Task: estimate the GGA-PBEsol result for Ti6Nb3FeRu2 [Cmmm] (-4.5% uniaxial strain along [100], other dimensions held).
Answer: mean density of states in a window of roughly ±0.4 eV centred on EF 0.799 states/eV per atom, ΔE vs. the undeformed cell 26.25 meV atom⁻¹ and uniaxial stress (+ tensile, − compressive) -12.65 GPa